First-principles data

At the r2SCAN-D4//PBE0-D3(BJ) level, the gas-phase reaction Ge(NMe2)3(OiPr) → Ge(NMe2)2(OiPr) + NMe2 (remark: not checked against measurements) shows a bond dissociation enthalpy (BDE) at 298 K of 266.5 kJ mol⁻¹.

At the r2SCAN with a full core hole level, an O atom (of a hydroxyl; neighbours Zn at 2.02 Å (which has 4 O), Zn at 2.12 Å (4 O), In at 2.15 Å (5 O); H at 0.978 Å; 0.98 Å from the defect) at interstitial H (charge +1; as a hydroxyl; nearest metals Zn at 2.3 Å, Zn at 2.4 Å, In at 2.6 Å, Zn at 2.7 Å and Ga at 2.9 Å) in amorphous InGaZnO4 of low density (4.75 g/cm³) (1 eV broadening, energy scale calibrated to ZnO's measured peak) (remark: not checked against measurements; a learned potential made the glass) shows an O K-edge absorption intensity at the top of peak 1 of 3 (as a cross section) of 1.47 Mb, an oxygen K-edge photoabsorption cross section at peak 2 of 3 of 1.08 Mb and a peak absorption cross section σ_peak at the oxygen K edge (3rd peak out of 3) of 0.46 Mb.

At the PBEsol on HSE06 geometries level, C on Si's site next to C on Si's site in alpha-quartz SiO2 [P3221] (charge +1, spin 1/2, about C1 symmetry, nucleus: Si with 4 O at 1.61 Å, 3.53 Å from the atom with the most spin) shows a ∫(ρ↑ − ρ↓) dV over the atom's Voronoi cell of 0.000 electrons.

At the r²SCAN level, polar orthorhombic (Pca21) ZrO2 with Y on 6.25% of the cation sites and compensating vacancies on 1.56% of the O sites (clamped to the polar phase's (001) plane at +2% biaxial strain, in its own lowest orientation, one quasi-random Zr30Y2O63 cell) (remark: not checked against measurements) shows a smallest of the three pseudocubic lattice parameters of 5.033 Å, a middle pseudocubic lattice parameter of 5.189 Å and a maximum pseudocubic lattice parameter of 5.401 Å.